Pb3CdI8 (space group #186), Tl_Pb by the study of a defect (r2SCAN+rVV10, along one configuration coordinate) → room-temperature width of the acceptor's emission band 0.39 eV, defect's Huang-Rhys factor 47.3
In4GaAl3P8 (space group #1), Si_P by the study of a defect (r2SCAN+rVV10, along one configuration coordinate) → room-temperature width of the acceptor's emission band 0.21 eV, defect's Huang-Rhys factor 3.7
ScTaCo2Sb2 (space group I-42d), Fe on Co's site by the study of a defect (r2SCAN, along one configuration coordinate) → room-temperature width of the acceptor's emission band 0.21 eV, defect's Huang-Rhys factor 4.9
CuMg4Zn12Be2AlTe20 (space group #82), Li_Zn by the study of a defect (r2SCAN, along one configuration coordinate) → room-temperature width of the acceptor's emission band 0.19 eV
LiCuAl2Te4 (space group #82), Ni_Cu by the study of a defect (r2SCAN+rVV10, along one configuration coordinate) → room-temperature width of the acceptor's emission band 0.25 eV, defect's Huang-Rhys factor 9.0
Al5AsP4 (space group #36), Si_P by the study of a defect (r2SCAN+rVV10, along one configuration coordinate) → room-temperature width of the acceptor's emission band 0.26 eV, defect's Huang-Rhys factor 4.7
BiMg4Se2I (space group #82), Li_Mg by the study of a defect (r2SCAN, along one configuration coordinate) → room-temperature width of the acceptor's emission band 0.41 eV, defect's Huang-Rhys factor 21.8
BaGeSi3O9 (space group #188), N_O by r2SCAN → room-temperature width of the acceptor's emission band 0.84 eV
Li2InAlTeSe3 (space group #7), Sb_Te by the study of a defect (r2SCAN+rVV10, along one configuration coordinate) → room-temperature width of the acceptor's emission band 0.35 eV, defect's Huang-Rhys factor 9.9
CuMg8Zn6AlSe16 (space group #121), Li_Mg by the study of a defect (r2SCAN, along one configuration coordinate) → room-temperature width of the acceptor's emission band 0.26 eV, defect's Huang-Rhys factor 6.8